Calculated properties

HSE06 on r²SCAN geometries predicts that an O atom (bonded to 2 In and 2 Zn; 2.70 Å from the defect) at an O vacancy with one H 3.9 Å away (charge -1; as H on metal; the missing O was bonded to 2 In and 1 Ga; the metals nearest to the vacant site are In at 1.6 Å, In at 2.0 Å, In at 2.9 Å, In at 3.5 Å and Ga at 3.5 Å) in low-density amorphous InGaZnO4 (5.24 g/cm³) (remark: such values missed their lab check; a learned potential made the glass; metals trap two of the electrons, and in HSE06 such forms are almost never as stable as charge +1) has a quadrupole coupling C_Q of ¹⁷O of -2.48 MHz.
LAK on r²SCAN geometries predicts that an O atom (bonded to 3 Ga at 1.86 to 1.92 Å) in amorphous ternary oxide containing gallium and zinc in a mole ratio of 2 to 1 (quenched structure 8, no defects) (remark: such values missed their lab check; a learned potential made the glass) has a quadrupole coupling C_Q of ¹⁷O of 5.86 MHz.
DFT (r2SCAN) gives an O atom (bonded to 1 In and 2 Ga; 2.98 Å from the defect) at an O vacancy (charge +2; the missing O was bonded to 1 In and 2 Ga; nearest metals Ga at 1.9 Å, Ga at 2.3 Å, In at 2.5 Å, In at 3.0 Å and Ga at 3.2 Å) in amorphous indium gallium zinc oxide with an atomic ratio of In:Ga:Zn = 2:3:1 (remark: such values missed their lab check; a learned potential made the glass) a quadrupole coupling C_Q of ¹⁷O of 5.78 MHz and a field-gradient asymmetry η of 0.18.
LAK on r²SCAN geometries predicts that an O atom (bonded to 2 In and 1 Ga at 1.86 to 2.12 Å) in amorphous In-Ga-Zn oxide (In:Ga:Zn = 3:2:1) (defect-free, quenched sample 3) (remark: such values missed their lab check; a learned potential made the glass) has a quadrupole coupling C_Q of ¹⁷O of 5.65 MHz.
DFT (r2SCAN) gives an O atom (of a hydroxyl; neighbours Ga at 1.86 Å (which has 4 O), Ga at 1.95 Å (5 O); H at 1.009 Å; 1.01 Å from the defect) at interstitial H (charge +1; as a hydroxyl; nearest metals Ga at 2.4 Å, Ga at 2.4 Å, Ga at 2.6 Å, Ga at 2.7 Å and Ga at 3.4 Å) in non-crystalline Ga2O3 (remark: such values missed their lab check; a learned potential made the glass) a quadrupole coupling C_Q of ¹⁷O of 5.53 MHz and a field-gradient asymmetry η of 0.57.
DFT (r2SCAN) predicts that an O atom (bonded to 2 In and 2 Zn; 3.47 Å from the defect) at an O vacancy (charge 0; the missing O was bonded to 5 Zn; nearest metals Zn at 1.7 Å, Zn at 1.8 Å, Zn at 2.0 Å, Zn at 2.1 Å and Zn at 2.5 Å) in amorphous ternary oxide containing indium and zinc in a mole ratio of 1 to 2 (remark: such values missed their lab check; a learned potential made the glass; it may ionize in a larger cell) has a quadrupole coupling C_Q of ¹⁷O of -3.54 MHz and a field-gradient asymmetry η of 0.33.
HSE06 on r²SCAN geometries predicts that an O atom (bonded to 1 Ga and 2 Zn; 3.81 Å from the defect) at an O vacancy holding one H (charge +1; as H on metal; the missing O was bonded to 2 Ga and 1 Zn; nearest metals Ga at 1.5 Å, Ga at 2.1 Å, Zn at 2.3 Å, Ga at 3.3 Å and Ga at 3.4 Å) in amorphous ternary oxide containing gallium and zinc in a mole ratio of 1 to 1 (remark: such values missed their lab check; a learned potential made the glass) has a quadrupole coupling C_Q of ¹⁷O of 5.00 MHz.
HSE06 on r²SCAN geometries predicts that an O atom (bonded to 2 In and 2 Ga; 2.49 Å from the defect) at an O vacancy (charge 0; the missing O was bonded to 4 Ga; nearest metals Ga at 1.5 Å, Ga at 2.0 Å, Ga at 2.3 Å, Ga at 2.4 Å and Ga at 3.3 Å) in amorphous In-Ga oxide (In:Ga = 1:5) (remark: such values missed their lab check; a learned potential made the glass) has a quadrupole coupling C_Q of ¹⁷O of -3.32 MHz.
LAK on r²SCAN geometries gives an O atom (bonded to 4 Zn; 3.90 Å from the defect) at interstitial H (charge +1; as a hydroxyl; nearest metals Zn at 2.4 Å, Zn at 2.4 Å, Zn at 2.6 Å, Zn at 2.6 Å and In at 2.7 Å) in amorphous In-Zn oxide (In:Zn = 1:5) (remark: such values missed their lab check; a learned potential made the glass) a quadrupole coupling C_Q of ¹⁷O of -1.09 MHz.
HSE06 on r²SCAN geometries predicts that an O atom (bonded to 1 In and 2 Ga; 3.51 Å from the defect) at an O vacancy with one H 2.6 Å away (charge -1; as H on metal; the missing O was bonded to 1 In, 1 Ga and 2 Zn; the metals nearest to the vacant site are Ga at 1.6 Å, In at 1.7 Å, Zn at 2.2 Å, Zn at 2.3 Å and Zn at 3.6 Å) in amorphous indium gallium zinc oxide with an atomic ratio of In:Ga:Zn = 2:1:1 (remark: such values missed their lab check; a learned potential made the glass; metals trap two of the electrons, and in HSE06 such forms are almost never as stable as charge +1) has a quadrupole coupling C_Q of ¹⁷O of 4.53 MHz.
r²SCAN with semicore states gives an O atom (bonded to 3 In at 2.05 to 2.06 Å) in amorphous ternary oxide containing indium and zinc in a mole ratio of 5 to 1 (quenched structure 5, no defects) (remark: such values missed their lab check; a learned potential made the glass) a quadrupole coupling C_Q of ¹⁷O of 5.28 MHz.
HSE06 on r²SCAN geometries predicts that an O atom (bonded to 2 Ga and 2 Zn; 3.11 Å from the defect) at an O vacancy (charge 0; the missing O was bonded to 4 Zn; nearest metals Zn at 1.6 Å, Zn at 1.8 Å, Zn at 1.9 Å, Zn at 2.6 Å and Ga at 3.5 Å) in amorphous In-Ga-Zn oxide (In:Ga:Zn = 1:3:6) (remark: such values missed their lab check; a learned potential made the glass) has a quadrupole coupling C_Q of ¹⁷O of 3.64 MHz.
r²SCAN with semicore states gives an O atom (bonded to 3 Ga and 1 Zn at 1.83 to 2.44 Å) in amorphous Ga-Zn oxide (Ga:Zn = 5:1) (defect-free, quenched sample 3) (remark: such values missed their lab check; a learned potential made the glass) a quadrupole coupling C_Q of ¹⁷O of 4.27 MHz.
LAK on r²SCAN geometries predicts that an O atom (bonded to 1 In and 3 Zn at 1.97 to 2.21 Å) in amorphous indium gallium zinc oxide with an atomic ratio of In:Ga:Zn = 2:1:3 (quenched structure 3, no defects) (remark: such values missed their lab check; a learned potential made the glass) has a quadrupole coupling C_Q of ¹⁷O of -3.39 MHz.
DFT (r2SCAN) predicts that an O atom (bonded to 3 In and 1 Zn; 2.74 Å from the defect) at an O vacancy holding two H (charge 0; as two H on metals; the missing O was bonded to 3 In and 1 Zn; nearest metals In at 2.0 Å, In at 2.1 Å, In at 2.4 Å, Zn at 2.7 Å and In at 3.3 Å) in amorphous ternary oxide containing indium and zinc in a mole ratio of 2 to 1 (remark: such values missed their lab check; a learned potential made the glass) has a quadrupole coupling C_Q of ¹⁷O of 2.06 MHz and a field-gradient asymmetry η of 0.27.
LAK on r²SCAN geometries predicts that an O atom (bonded to 4 Zn; 2.77 Å from the defect) at an O vacancy holding one H (charge -1; as H on metal; the missing O was bonded to 1 Ga and 3 Zn; nearest metals Ga at 1.7 Å, Zn at 1.9 Å, Zn at 2.1 Å, Zn at 2.3 Å and Ga at 3.5 Å) in amorphous Ga-Zn oxide (Ga:Zn = 1:2) (remark: such values missed their lab check; a learned potential made the glass; metals trap two of the electrons, and in HSE06 such forms are almost never as stable as charge +1; the sign means little, as η is near 1) has a quadrupole coupling C_Q of ¹⁷O of 2.70 MHz.
r²SCAN with semicore states predicts that an O atom (bonded to 2 In and 1 Ga at 1.93 to 2.13 Å) in amorphous indium gallium zinc oxide with an atomic ratio of In:Ga:Zn = 10:1:1 (quenched structure 5, no defects) (remark: such values missed their lab check; a learned potential made the glass) has a quadrupole coupling C_Q of ¹⁷O of -4.17 MHz.
LAK on r²SCAN geometries gives an O atom (bonded to 3 In and 1 Ga; 3.85 Å from the defect) at an O vacancy (charge 0; the missing O was bonded to 2 In and 1 Ga; nearest metals Ga at 1.4 Å, In at 2.1 Å, In at 2.5 Å, Ga at 2.9 Å and Ga at 3.3 Å) in amorphous ternary oxide containing indium and gallium in a mole ratio of 1 to 2 (remark: such values missed their lab check; a learned potential made the glass) a quadrupole coupling C_Q of ¹⁷O of 1.46 MHz.
r²SCAN with semicore states predicts that an O atom (bonded to 3 Ga at 1.82 to 1.94 Å) in amorphous indium gallium zinc oxide with an atomic ratio of In:Ga:Zn = 1:4:1 (quenched structure 5, no defects) (remark: such values missed their lab check; a learned potential made the glass) has a quadrupole coupling C_Q of ¹⁷O of 6.72 MHz.
DFT (r2SCAN) gives an O atom (bonded to 2 In and 1 Zn; to 3 In and 1 Zn without the defect; 2.81 Å from the defect) at an O vacancy holding one H (charge -1; as H on metal; the missing O was bonded to 3 In and 1 Ga; nearest metals Ga at 1.8 Å, In at 2.2 Å, In at 2.4 Å, In at 2.5 Å and Ga at 3.4 Å) in amorphous indium gallium zinc oxide with an atomic ratio of In:Ga:Zn = 2:1:2 (remark: such values missed their lab check; a learned potential made the glass; it may ionize in a larger cell; metals trap two of the electrons, and in HSE06 such forms are almost never as stable as charge +1) a quadrupole coupling C_Q of ¹⁷O of 4.32 MHz and a field-gradient asymmetry η of 0.78.
LAK on r²SCAN geometries gives an O atom (bonded to 4 In at 2.12 to 2.45 Å) in non-crystalline In2O3 (quenched structure 5, no defects) (remark: such values missed their lab check; a learned potential made the glass) a quadrupole coupling C_Q of ¹⁷O of -2.91 MHz.
r²SCAN with semicore states gives an O atom (bonded to 1 In and 3 Zn at 1.96 to 2.11 Å) in amorphous indium gallium zinc oxide with an atomic ratio of In:Ga:Zn = 1:1:4 (quenched structure 6, no defects) (remark: such values missed their lab check; a learned potential made the glass) a quadrupole coupling C_Q of ¹⁷O of 3.16 MHz.
r²SCAN with semicore states predicts that an O atom (bonded to 2 In and 1 Ga at 1.79 to 2.15 Å) in amorphous indium gallium zinc oxide with an atomic ratio of In:Ga:Zn = 4:1:1 (quenched structure 6, no defects) (remark: such values missed their lab check; a learned potential made the glass) has a quadrupole coupling C_Q of ¹⁷O of 4.44 MHz.
DFT (r2SCAN) predicts that an O atom (bonded to 4 Zn; 3.19 Å from the defect) at an O vacancy (charge 0; the missing O was bonded to 1 In and 3 Zn; nearest metals In at 1.7 Å, Zn at 1.8 Å, Zn at 2.1 Å, Zn at 2.5 Å and In at 3.3 Å) in amorphous ternary oxide containing indium and zinc in a mole ratio of 1 to 3 (remark: such values missed their lab check; a learned potential made the glass; it may ionize in a larger cell) has a quadrupole coupling C_Q of ¹⁷O of -1.88 MHz and a field-gradient asymmetry η of 0.56.
r²SCAN with semicore states gives an O atom (bonded to 3 In at 2.05 to 2.15 Å) in amorphous ternary oxide containing indium and gallium in a mole ratio of 2 to 1 (quenched structure 7, no defects) (remark: such values missed their lab check; a learned potential made the glass) a quadrupole coupling C_Q of ¹⁷O of 3.65 MHz.
LAK on r²SCAN geometries gives an O atom (bonded to 3 In; 3.09 Å from the defect) at an O vacancy holding two H (charge +2; as one H on metal and a hydroxyl; the missing O was bonded to 4 In; nearest metals In at 2.2 Å, In at 2.2 Å, In at 2.2 Å, In at 2.7 Å and In at 3.8 Å) in amorphous ternary oxide containing indium and gallium in a mole ratio of 3 to 1 (remark: such values missed their lab check; a learned potential made the glass) a quadrupole coupling C_Q of ¹⁷O of 4.05 MHz.
DFT (r2SCAN) predicts that an O atom (bonded to 2 In and 1 Ga; to 2 In and 2 Ga without the defect; 3.01 Å from the defect) at interstitial H (charge +1; as a hydroxyl; nearest metals In at 2.5 Å, Ga at 2.7 Å, In at 2.7 Å, In at 2.8 Å and Ga at 2.9 Å) in amorphous In-Ga oxide (In:Ga = 1:1) (remark: such values missed their lab check; a learned potential made the glass) has a quadrupole coupling C_Q of ¹⁷O of 2.95 MHz and a field-gradient asymmetry η of 0.35.
LAK on r²SCAN geometries predicts that an O atom (bonded to 2 In and 1 Zn; 2.62 Å from the defect) at interstitial H (charge -1; as H on metal; nearest metals Zn at 1.7 Å, In at 1.9 Å, Zn at 2.2 Å, Zn at 3.3 Å and In at 3.5 Å) in amorphous indium gallium zinc oxide with an atomic ratio of In:Ga:Zn = 5:1:6 (remark: such values missed their lab check; a learned potential made the glass; usually not the lowest form at this charge) has a quadrupole coupling C_Q of ¹⁷O of 3.96 MHz.